DFT results

LuSiB3O8 in #33 was studied in DFT (r2SCAN), where its strongest infrared line between 770 and 1250 cm⁻¹ equals 843 cm⁻¹, its share of the strongest infrared line between 770 and 1250 cm⁻¹ in the strength of all equals 9 %, its strength of the strongest infrared line between 770 and 1250 cm⁻¹ equals 1095 km/mol per formula unit and its strength per volume of all the infrared lines between 770 and 1250 cm⁻¹ equals 79.93 km/mol per Å³.
KAgSe in P4/nmm was studied in hybrid DFT (HSE06), where its formation energy equals -0.78 eV per atom.